{"compound": "amorphous HfO2 with 6.7 OH per nm²", "system": "F atom (bonded to Si, and to Hf of the surface) of intact adsorbed SiF2, coverage 0.84 per nm²", "method": "PBEsol ΔSCF on r2SCAN+rVV10 geometries", "remark": "not checked against measurements; one small patch, and a learned potential made the glass", "F 1s XPS chemical shift referenced to the F atom bonded to Si in the free SiF2 molecule [eV]": -2.89}